{"formula": "cubic double perovskite lead magnesium tungstate", "xc": "r2SCAN+rVV10", "density-of-states mass of the electrons [mₑ]": 2.69, "electron mass in the lightest direction [mₑ]": 1.25, "electron mass in the heaviest direction [mₑ]": 1.25, "electrons' distance to the next band at their edge [eV]": 0.00, "density-of-states mass of the holes [mₑ]": 1.18, "hole mass in the lightest direction [mₑ]": 0.52}
{"formula": "aluminum antimonate (AlSbO₄)", "sg": "#155", "xc": "r2SCAN+rVV10", "density-of-states mass of the electrons [mₑ]": 0.70, "electron mass in the lightest direction [mₑ]": 0.67, "electron mass in the heaviest direction [mₑ]": 0.85, "electrons' distance to the next band at their edge [eV]": 1.36, "density-of-states mass of the holes [mₑ]": 38.43, "hole mass in the lightest direction [mₑ]": 31.51}
{"formula": "cesium lithium tungstate (CsLiWO₄)", "sg": "#216", "xc": "DFT (r2SCAN)", "density-of-states mass of the electrons [mₑ]": 0.57, "electron mass in the lightest direction [mₑ]": 0.58, "electron mass in the heaviest direction [mₑ]": 0.58, "electrons' distance to the next band at their edge [eV]": 0.71, "density-of-states mass of the holes [mₑ]": 16.47, "hole mass in the lightest direction [mₑ]": 3.85}
{"formula": "AgAlO2", "sg": "Pna21", "xc": "r2SCAN+rVV10", "density-of-states mass of the electrons [mₑ]": 0.39, "electron mass in the lightest direction [mₑ]": 0.34, "electron mass in the heaviest direction [mₑ]": 0.47, "electrons' distance to the next band at their edge [eV]": 3.58, "density-of-states mass of the holes [mₑ]": 5.13, "hole mass in the lightest direction [mₑ]": 1.91}